First-principles data

We ran ωB97M-V//ωB97X-D3(BJ) on gaseous SnMe3(NHtBu) (name: (tert-butylamido)trimethyltin) (remark: the ion is at best metastable) and found that its proportion of the additional electron's orbital in the relaxed negative ion not described by the free atoms' occupied shells is 7 % and its rms radius of the anion orbital holding the extra electron after geometry relaxation is 2.5 Å.

We ran r2SCAN+rVV10 + transition-state theory with a kT/h prefactor on a Ge dangling bond back-bonded to three Ge atoms near the GeO₂/Ge(001) interface (1.5 Å into the Ge from interface 2, total charge 0, reaction: Ge• + H2 → Ge-H + H) (remark: one path at one site in one model; the released atom ends up bonded, not free; not checked against measurements) and found that its base-10 logarithm of the zero-point-corrected forward rate in s⁻¹ at 125 °C is -2.1 and its base-10 logarithm of the zero-point-corrected forward rate in s⁻¹ at 400 °C is 4.3.

When gaseous SiFBr (name: bromofluorosilylene) is calculated with binary-encounter-Bethe (BEB) theory on Hartree-Fock orbitals with an ωB97M-V threshold (remark: not checked against measurements), the total EI cross section (12 eV) is 0.329 Å², the total EI cross section (15 eV) is 1.49 Å², the total EI cross section (20 eV) is 3.28 Å², the total EI cross section (30 eV) is 5.67 Å², the total EI cross section (50 eV) is 7.43 Å² and the total EI cross section (70 eV) is 7.70 Å².

When a 3-atom Ti cluster on bare β-Si3N4(0001) (lowest form found, including any reaction with the surface) is calculated with DFT (PBEsol) (remark: the same calculation in r2SCAN+rVV10 missed its lab check; it reacts with the surface, and a lower structure may well be missing; the surface is metastable, as it has a lower form), the energy released per atom when isolated adatoms aggregate into the cluster (positive if exothermic) is -0.54 eV, the formation energy per metal atom (reference: bulk metal) is -0.90 eV and the cohesive energy per atom of the adsorbed cluster, including its bonding to the surface, vs. free atoms (positive = bound) is 6.72 eV.

When a layer of atomic H on the Ni/Si-terminated NiSi(111) surface (axes b < a < c, 10.4 H atoms/nm²) is calculated with BEEF-vdW on rescaled rev-vdW-DF2 geometries (remark: the same calculation in rev-vdW-DF2 missed its lab check on pure metals; metastable, as a structure with two adatoms bonded lies lower), the mean adsorption energy per H atom (H taken from gaseous ½ H2, negative if exothermic) is -0.10 eV.

When an O atom (bonded to 1 In, 1 Ga and 2 Zn; 3.89 Å from the defect) at interstitial H (charge +1; as a hydroxyl; nearest metals Zn at 2.4 Å, In at 2.7 Å, In at 2.9 Å, Zn at 2.9 Å and In at 2.9 Å) in amorphous-phase InGaZnO₄ is calculated with HSE06 on r2SCAN geometries (remark: such values missed their lab check; a learned potential made the glass; includes a lasting rearrangement of the glass), the ¹⁷O quadrupole coupling C_Q (eQV_zz/h) is -2.88 MHz.

We ran BEEF-vdW on rescaled rev-vdW-DF2 geometries on a single Mo-for-Ru substitution in the uppermost atomic plane of Ru(10-10) (remark: the same calculation in rev-vdW-DF2 missed its lab check on pure metals) and found that its energy to replace one ruthenium atom with molybdenum using the elemental solids as reservoirs is -0.24 eV and its ΔE_seg (this site minus the equivalent site at 4.6 Å depth) is 0.02 eV.

We ran r2SCAN+rVV10 on the reaction O-MoCl4* + H2 → O-MoHCl3* + HCl (co-reactant's ligand exchange; following O-H* + MoCl5 → O-MoCl4* + HCl; the grafted Mo is bonded to one O of the surface) on α-cristobalite SiO2(101) with 4.9 single silanols per nm² (1.63 nm² cell) and found that its d(H–Cl) at the TS (bond formed) is 1.58 Å, its d(Mo–H) at the TS (bond formed) is 1.83 Å, its R(H-H) in the transition-state geometry, bond broken is 0.95 Å, its d(Mo–Cl) at the TS (bond cleaved) is 2.61 Å and its lower bound on the imaginary frequency of the transition state is 277 1/cm.

We ran TASK on r2SCAN geometries on InGaZnO4 (R3m) with Sb on 25% of the In sites (3.1×10²¹ cm⁻³) (crystal with Ga and Zn in separate layers, periodic array of neutral dopants, at the undoped r2SCAN lattice, no spin-orbit coupling) (remark: not checked against measurements; the conduction band edge is ill-defined) and found that its shift with doping of the lowest-lying state of the split conduction band minimum (CBM) is -1.680 eV, its lowest-sublevel spectral weight of the split conduction band minimum (CBM) is 45 %, its E(2nd-lowest split CBM level, doped) − E_CBM(undoped) is 0.894 eV and its fraction of conduction-band-edge spectral weight in the second lowest of the split levels is 51 %.

When gaseous Ni(acac)⁺ (cation of: (acetylacetonato)nickel) is calculated with ωB97M-V//ωB97X-D3(BJ), the GS spin multiplicity is 3.

We ran r2SCAN meta-GGA on an O vacancy holding one H in amorphous In-Ga-Zn oxide (In:Ga:Zn = 10:1:1) (charge +1, with H bonded to Ga at 1.79 Å, Zn at 2.03 Å, In at 2.20 Å, and 2.51 Å from the nearest O) (remark: a learned potential made the glass; this method's wavenumbers just missed their lab check) and found that its wavenumber of the stiffest harmonic H mode is 1176 1/cm and its H Bader charge is -0.50 e.

When gaseous pyrazine is calculated with B2GP-PLYP-D3(BJ)//ωB97X-D3(BJ) (remark: more diffuse functions might bind the anion more; the ion is at best metastable), the EA_ad is -0.08 eV.

When an O atom (neighbours Ga at 1.81 Å (which has 4 O), Ga at 1.89 Å (5 O), In at 2.16 Å (6 O)) in a-In-Ga-O (cation ratio In:Ga = 1:1) (quenched structure 3, no defects, broadening of 1 eV, energy axis shifted so the ZnO peak matches experiment) is calculated with r2SCAN with a full core hole (remark: such values missed their lab check; a learned potential made the glass), the O K-edge absorption onset at a cross section of 0.25 Mb is 532.61 eV, the intensity-weighted mean energy of the O K-edge absorption (528–548 eV) is 538.68 eV, the O K-edge XAS peak position (1st of 2 peaks) is 535.7 eV and the hν at the 2nd of 2 O K-edge absorption maxima is 539.4 eV.

When CH3I adsorbed on N/Ti-terminated TiN(100) is calculated with r2SCAN+rVV10//rev-vdW-DF2 (remark: the same calculation in rev-vdW-DF2 missed its lab check on binding energies), the Gibbs adsorption energy within the harmonic approximation at 200 °C and 10 Pa is 0.49 eV, the Gibbs adsorption energy within the harmonic approximation at 300 °C and 10 Pa is 0.70 eV and the Gibbs adsorption energy within the harmonic approximation at 400 °C and 10 Pa is 0.92 eV.

When interstitial H (charge -1; 4.2 Å into the amorphous HfO2 from the interface; nearest its centre are H at 0.0 Å, Hf at 2.0 Å and Hf at 2.0 Å) in a stack of bilayer of a-HfO₂ on top of a-Al₂O₃ is calculated with PBEsol on HSE06 geometries (remark: atoms' shifts narrowly missed their lab check; one small model of the interface; includes a wider rearrangement of the stack), the defect-induced O 1s BE shift in the initial-state approximation (one atom, 3.3 Å from the defect center) is -0.08 eV, the defect-induced O 1s BE shift in the initial-state approximation (one atom, 3.6 Å from the defect center) is -0.40 eV and the defect-induced O 1s BE shift in the initial-state approximation (one atom, 3.7 Å from the defect center) is 0.11 eV.

We ran B3LYP-D4/C-PCM on the transition state in the aqueous cleavage of the Ge-Ge bond of GeH2(GeH3)-GeH3 (a cluster model of germanium) by acid hydrolysis with H3O⁺ (3 further explicit waters, etchant at 1 mol/L, direct path with no adduct; at this point: Ge-O forms, Ge-Ge breaks and 2 H transfers) and found that its Ge-Ge bond distance (bond to the leaving group) is 3.009 Å, its imaginary frequency magnitude is 1337 1/cm, its bond-forming Ge–O distance is 2.100 Å and its angle between the forming bond and the leaving-group bond is 169 deg.